DFT results

Formula & Symmetry & Method & Plasma energy [eV] & Root-mean-square Fermi velocity [×10⁵ m/s] & ρλ [×10⁻¹⁶ Ω m²] & Minimum plasma frequency [eV] & max. plasma freq. [eV] & ρ$_{0λ}$ along the best axis [×10⁻¹⁶ Ω m²] \\
\hline
ZrZnIn & Cmmm & r2SCAN meta-GGA & 3.61 & 4.94 & 19.4 & 2.94 & 4.39 & 13.5 \\